Simulation summary

We ran DLPNO-CCSD(T)/CBS//B3LYP-D4 plus ωB97M-V/SMD solvation on the aqueous oxidation of the Si-H bond of SiH2(CH3)-H (a cluster model of hydrogen-rich SiC or SiCO) by HO2⁻ (1 M etchant, +3 explicit H2O, multi-step oxidation) (remark: this method missed its lab check) and found that its Gibbs energy barrier at 25 °C (largest rise from the reactants or any minimum reached first) is 74.6 kJ/mol and its log10 of the Eyring rate per bond in s⁻¹ (25 °C, 1 mol/L of etchant) is -0.3. We ran ωB97X-D3(BJ) on the gas-phase abstraction RhH(CO)4 + O → Rh(CO)4 + OH and found that its activation entropy at 298 K and 1 bar (from separated reactants, triplet path) is -94.9 J/(mol K) and its zero-point contribution to the activation enthalpy (from separated reactants, triplet path) is -1.0 kJ/mol. We ran DFT (LDA) on a bilayer of BiTeBr (Te-Bi-Br from the bottom) midway between AbC AcB and AbC BaC stacking (stacking listed bottom to top, anions in uppercase) (remark: not checked against measurements) and found that its energy relative to AbC AcB stacking is 18.55 meV per unit cell, its interlayer spacing between the facing atomic planes is 3.067 Å and its electrostatic potential step (vacuum above minus below) is -1342.7 mV. When the Cu-F complex (substitutional Cu and off-center substitutional F on two Mo sites) in Mo (space group Im$\bar{3}$m) (3.29 Å pair in a 108-site cell, parent sites 2.73 Å apart, 1 host atom common to both first shells, F–Mo coordination number 5) is calculated with DFT-r2SCAN, the change in the relaxation volume on pairing is 0.0 Å³, the largest displacement of a host atom is 0.10 Å, the Bader charge of Cu is -0.38 e, the shortest Cu-Mo distance is 2.70 Å, the displacement of Cu off the lattice site is 0.13 Å and the Bader charge of F is -0.80 e. When gaseous SiF(OMe)2 (name: fluorodimethoxosilicon) is calculated with binary-encounter-Bethe (BEB) theory on G0W0 levels//ωB97X-D3(BJ) (remark: not checked against measurements), the electron energy at the peak of the ionization cross section is 86 eV. When iron incorporated on the aluminum sublattice in CuAu-I Ga$_{0.5}$Al$_{0.5}$As (ordered structure, atoms exchanged with the bulk elements) is calculated with r2SCAN with HSE06 band edges (remark: not checked against measurements), the formation energy with Fermi level in mid gap is 1.97 eV and the most stable charge with Fermi level in mid gap is -1 e. When the reaction Al(CH3)2Cl* → Al(CH3)2* + Cl* on Al/Rh-terminated RhAl(110) precovered with 5.9 Cl per nm² (1.01 nm² cell) is calculated with harmonic transition-state theory on optB88-vdW//rev-vdW-DF2 (remark: the same calculation in rev-vdW-DF2 missed its lab check on clean surfaces' barriers; the layer rearranges into a higher form than its reference, and a lower one may exist; an adsorbed state may be short-lived; only an estimate, as no saddle converged; may be too fast, as any rise to the separated fragments isn't counted), the log10 of the forward rate constant in s⁻¹ (200 °C) is 6.7, the log10 of the forward rate constant in s⁻¹ (300 °C) is 7.9 and the log10 of the forward rate constant in s⁻¹ (400 °C) is 8.8. We ran HISS on Ga replacing As near the interface between an Al$_{2}$O$_{3}$ overlayer and cation-terminated In$_{0.5}$Ga$_{0.5}$As(001) (within the In$_{0.5}$Ga$_{0.5}$As layer, 0.7 Å from its lower (001) face (cation-terminated) adjoining Al$_{2}$O$_{3}$ at interface 2, first shell 2 Ga + 2 In) (remark: one site in one model; includes a wider rearrangement of the stack; the defect moves or rebonds away from this site; not converged with the cell's size; the same calculation in HSE06 missed its lab check) and found that its effective correlation energy U (charge +1) is -0.28 eV. We ran r2SCAN molecular dynamics on the recoil ejection of Si from the surface of bare NiSi(010), in the setting Pnma, whose b is the shortest axis (kick 25° from the outward normal at a random open azimuth to the Si atom, which has 4 Si-Ni and 1 Si-Si bonds to the surface and lies 0.01 Å below the highest atom, 1.13 nm² cell at 0 K, one trajectory after a recoil of 9.137 eV) and found that its greatest force pulling the Si back is 2.74 eV/Å, its rise of the Si at the greatest force is 2.08 Å, its angle of its flight from the normal (as the Si comes clear) is 63 degrees, its kinetic energy of its lateral motion (as the Si comes clear) is 2.13 eV, its kinetic energy of the slab (as the Si comes clear) is 0.42 eV and its largest displacement in the slab (as the Si comes clear) is 0.59 Å. When an intermediate of the gas-phase ligand exchange MoCp2Cl2 + Al(CH3)3 → Mo(CH3)Cp2Cl + Al(CH3)2Cl (singlet, whose only reacting bonds are the old Al-C and the new Al-Cl, off the path) is calculated with ωB97M-V//ωB97X-D3(BJ) (remark: not checked against measurements; spin-contaminated), the enthalpy at 298 K relative to the separated reactants is 3.3 kJ/mol. When the gas-phase ligand exchange PtH(CH3)2Cp + AlH3 → PtH2(CH3)Cp + AlH2(CH3) is calculated with CCSD(T)//ωB97X-D3(BJ) (remark: not checked against measurements), the reaction enthalpy at 298 K is -61.3 kJ/mol. When atomic Cl adsorbed on Si-terminated NiSi2(111) precovered with 15.6 Ni per nm² (1.15 nm² cell) is calculated with rev-vdW-DF2 (remark: this method missed its lab check on clean surfaces), the adsorption energy (negative if bound) is -3.23 eV and the change in adsorption energy from the clean surface (positive if weaker) is 0.34 eV.